Computed values

VPtAl (space group P63/mmc, hexagonal), spins alternating (0001) planes | DFT (PBEsol) | density of states N(E) averaged over approximately EF ± 0.4 eV: 0.859 states/eV per atom | energy relative to the ferromagnetically initialized configuration: -60.03 meV per V atom
Pt2CoPdNi4Si4 (space group Amm2, orthorhombic) | optB86b-vdW | density of states N(E) averaged over approximately EF ± 0.4 eV: 0.361 states/eV per atom